First-principles data

With optB86b-vdW, we obtain for NH₃F in No. 166 an E_f of -0.85 eV per atom.

With HSE06, we obtain for KBeP in No. 194 an E_f of -0.50 eV per atom.

With r²SCAN+rVV10, we obtain for potassium hexafluoroarsenate(V) in No. 2 an E_f of -2.66 eV per atom.

Calculations on Ca₂Cu in No. 139 with r²SCAN yield an E_f of -0.01 eV per atom.

Calculations on barium thiocyanate in No. 12 with r²SCAN yield an E_f of -0.56 eV per atom.

With r²SCAN+rVV10, we obtain for Li₂GaBi in No. 225 an E_f of -0.34 eV per atom.

With r²SCAN, we obtain for CsTiO(BO₃) in No. 143 an E_f of -2.78 eV per atom.

With r²SCAN, we obtain for AcBe₂Si₂ in No. 139 an E_f of -0.26 eV per atom.

Calculations on WReAl in No. 129 with r²SCAN yield an E_f of -0.09 eV per atom.

Calculations on LiAg2Al in Fm-3m with r²SCAN yield an E_f of -0.22 eV per atom.

Calculations on ZnNbVO6 in Cm with r²SCAN+rVV10 yield an E_f of -2.49 eV per atom.

Calculations on WTc in No. 221 with r²SCAN yield an E_f of 0.05 eV per atom.

Calculations on hafnium tritelluride in No. 11 with r²SCAN+D4 yield an E_f of -0.73 eV per atom.

Calculations on CaRhH₃ in No. 221 with r²SCAN yield an E_f of -0.65 eV per atom.

Calculations on LiI3 in C2 with r²SCAN+D4 yield an E_f of -0.66 eV per atom.

Calculations on gallium monosulfide in No. 12 with r²SCAN+D4 yield an E_f of -0.71 eV per atom. As measured, GaS (P63/mmc) has a formation enthalpy of -46.4 kcal/mol, or -1.01 eV/atom (298 K, combustion calorimetry).

Calculations on LiZrPd₂ in No. 123 with r²SCAN yield an E_f of -0.59 eV per atom.

With r²SCAN+rVV10, we obtain for BaPdO₂ in No. 63 an E_f of -1.83 eV per atom.

Calculations on K₂MgGeI₆ in No. 146 with r²SCAN+rVV10 yield an E_f of -1.08 eV per atom.

With r²SCAN, we obtain for LaThBe₄C₄ in No. 123 an E_f of -0.20 eV per atom.

Calculations on LaCu₄PO in No. 63 with PBEsol yield an E_f of -1.06 eV per atom.

With LDA, we obtain for Ca2TlN in R-3m an E_f of -0.87 eV per atom.

Calculations on La₃Ga in No. 221 with r²SCAN+rVV10 yield an E_f of -0.32 eV per atom.

With r²SCAN+rVV10, we obtain for WMoO₆ in No. 1 an E_f of -2.20 eV per atom.